First-principles data

r2SCAN with independent particles and G0W0's gap gives NaScGeS4 (space group C2/m) (gap: G0W0, wavelength: 589, thickness: 500) a polarization-dependent absorption edge shift of 0.18 eV, an optical absorption coefficient α at 589 nm of 0.00 per μm, a maximum theoretical power conversion efficiency (PCE) of a solar absorber layer 500 nm thick of 0.8 %, an independent-particle electronic dielectric constant of 4.70 and a Vd of 18.0.
r2SCAN+rVV10 predicts that Pb2PoS (space group R-3m) has a bulk modulus B0 of 50 GPa.